Simulation summary

- 3C-SiC, boron replacing silicon, 3C polytype, charge 0, spin 1/2, about C3v symmetry, nucleus: Si with 4 C at 1.88 to 1.91 Å, 4.9 Å from the atom with the most spin, mean of 3 alike: HSE06 hybrid DFT (remark: the isotropic part lacks core polarization) ²⁹Si isotropic hyperfine coupling constant -4.41 MHz, ²⁹Si anisotropic hyperfine parameter b (with A∥ = a + 2b) -2.29 MHz
- 180° domain wall parallel to (11-20) in CuI (wurtzite, P6_3mc), armchair wall separating inversion domains: r2SCAN+rVV10 (remark: this method missed its lab check) normal expansion at the domain wall, δ_⊥ -12 pm
- the gas-phase ion-pair formation e⁻ + Si(vinyl)F3 → Si(vinyl)F2⁺ + F⁻ + e⁻: PBE0-D3(BJ)//ωB97X-D3(BJ) (remark: not checked against measurements) thermochemical threshold at 0 K 11.04 eV
- amorphous oxide with a metal composition of In:Ga:Zn = 4:2:3, Ga atom (bonded to 4 O; 3.16 Å from the defect) at an O vacancy holding one H (charge +1; as H on metal; the missing O was bonded to 1 In, 1 Ga and 1 Zn; nearest metals Ga at 2.0 Å, Zn at 2.0 Å, In at 2.2 Å, In at 3.2 Å and In at 3.3 Å): HSE06 on r2SCAN geometries (remark: such values missed their lab check; a learned potential made the glass; includes a lasting rearrangement of the glass) C_Q (e²qQ/h) of ⁷¹Ga -6.2 MHz
- aqueous conversion of [Sb(C4H4O6)(OH)(H2O)] (seesaw, singlet, ligand bound by 1 alcohol O and 1 carboxyl O, protonated at alcohol O and carboxyl O) to [Sb(C4H4O6)(OH)] (trigonal pyramidal, singlet, ligand bound by 1 alcohol O and 1 carboxyl O, protonated at alcohol O and carboxyl O), balanced by liquid water; ligand, in any protonation state: L-tartrate: r2SCAN-D4/SMD//B3LYP-D4 with no outer waters (remark: not checked against measurements) Gibbs energy change under standard-state conditions at 25 °C 1.7 kJ/mol
- Ag [Fm-3m, no. 225], Co_Ag at the (111) intrinsic stacking fault: PBEsol on r2SCAN geometries (remark: not checked against measurements) ΔE_seg (site adjacent to the fault plane, nearest position, negative = segregation favored) 0.062 eV, ΔE_seg (most favorable site near the fault, negative = segregation favored) 0.001 eV
- hydrogenated amorphous silicon carbonitride (SiCN:H) with 39% H (modelled as Si36N22C28H54), reaction Si-CH3 + HF → Si-F + CH4 of one molecule with one Si-CH3 bond, at one 1.86 Å bond picked for a low transition state, with the attacked Si bonded to 2 N and 2 C, and the leaving C to 3 H and 1 Si at angles of 110°, 111° and 112° to the bond: r2SCAN+rVV10 (remark: the glass is a bond-switching model) ZPVE contribution to the reactant-complex energy (w.r.t. the infinitely separated molecule and glass) 0.05 eV, zero-point energy correction to the transition-state energy relative to the free gas and the empty glass -0.01 eV, zero-point energy correction to the energy of reaction (from the gas-phase molecule and the empty glass, with the by-product released as free gas) 0.04 eV
- SiCl3I(a) → SiCl3(a) + I(a) on the Si-terminated (111) face of CoSi2: optB88-vdW//rev-vdW-DF2 (remark: not checked against measurements) energy of reaction with all species adsorbed separately -1.23 eV
- acid hydrolysis of the Si–F bond in Si(SiH3)3–F (a cluster model of halogen-etched silicon) by H3O⁺ in aqueous solution, 1 further explicit water, etchant at 1 mol/L, direct path with no adduct: ωB97M-V/SMD//B3LYP-D4 (remark: this method missed its lab check; rough, as its top isn't a saddle; with so few waters the separated reactants lie too high, so the etchant seems too reactive) ΔG‡ component at 25 °C from the electronic energy in vacuum 6.5 kJ/mol, ΔΔG‡_solv (continuum model, 25 °C) 43.6 kJ/mol, ΔZPVE term in ΔG‡ (25 °C) 10.4 kJ/mol, thermal enthalpy component of the free energy barrier at 25 °C 1.1 kJ/mol, −TΔS‡ at 25 °C 41.1 kJ/mol
- gas-phase dissociative electron attachment e⁻ + SiMe2(SH) → SiMe2⁻ + SH: B2GP-PLYP-D3(BJ)//ωB97X-D3(BJ) (remark: not checked against measurements) thermochemical threshold at 0 K 2.48 eV
- amorphous SiO2 with 4.1 OH per nm², reaction Ru(PhEt)(Et-chd) → Ru(PhEt)* + Et-chd (Ru(PhEt)(Et-chd) = (1-ethyl-1,4-cyclohexadiene)(ethylbenzene)ruthenium) at a full inhibitor layer of bis(dimethylamino)dimethylsilane (bound by SiMe2(NMe2)2 + H* → SiC4H12N* + C2H7N; 2.1 per nm²), 1.45 nm² cell: rev-vdW-DF2//r2SCAN+rVV10 (remark: not checked against measurements; a spectator ligand has slipped on or left its metal; one patch of a glass that a learned potential made; other bonds change too; the slab has a lower form) reaction energy between isolated reactants and isolated products 2.44 eV
- amorphous HfO2 with 10.0 HBr nm⁻² adsorbed on the clean surface, reaction HBr(g) → HBr(surface, split or whole), 1.20 nm² surface cell: HSE06//r2SCAN+rVV10 (remark: not checked against measurements; a rebuilt layer, which a real surface needn't reach; one patch of a glass that a learned potential made) mean differential reaction energy over the range from zero to this coverage -0.90 eV, average ΔE of reaction over the coverage range from 7.5 per nm² to the present coverage -0.35 eV
- gaseous Si(O)H2, name: dihydridooxosilicon: B2GP-PLYP-D3(BJ)//ωB97X-D3(BJ) vertical ionisation energy (VIE) 10.91 eV
- the reaction Rh(acac)3* → Rh(acac)2* + acac* on Si-terminated MnP-type RhSi(011) (axes b < a < c) precovered with 2.5 N(CH3)2 per nm², 1.58 nm² cell, acac: acetylacetonate: optB88-vdW//rev-vdW-DF2 (remark: the same calculation in rev-vdW-DF2 missed its lab check on clean surfaces' barriers; a lower path may have been missed) activation barrier relative to the adsorbed reactant 1.23 eV
- single Fe atom on freestanding 1H-MoSe2 monolayer with an Se divacancy formed by removing the top and bottom Se atoms of one column: HSE06+rVV10 on r2SCAN+rVV10 geometries (remark: not checked against measurements; assumes that the spin changes freely; leaving the opening costs more) cross-layer diffusion barrier starting at the landing site 1.78 eV
- adsorbate-free Mo(110), Si atom (in C3H9Si; bonded to 3 C, and to 3 Mo of the surface) of the adsorbed product of the step SiMe3(NMe2) → SiMe3* + NMe2*, 0.89 nm⁻² coverage: PBEsol ΔSCF on r2SCAN+rVV10 geometries (remark: not checked against measurements; the product may have lower forms) core-level Si 2p3/2 binding-energy shift (relative to Si bonded to N and 3 C in gaseous SiMe3(NMe2), after adding the adsorbate-free surface's work function) -1.20 eV